Calculated properties

nickel silicide NiSi₂ (space group Fm-3m), vacancy-mediated migration of Pt, Si-site substitutional–vacancy pair, vacancy also on the Si site; r2SCAN; q_Bader(Pt) at the transition state -2.48 e; μ(Pt) at the transition state 0 Bohr magnetons; defect relaxation volume in the saddle-point configuration -2.1 Å3; minimum Pt-Si distance at the transition state 2.29 Å; minimum Pt-Ni distance at the transition state 2.63 Å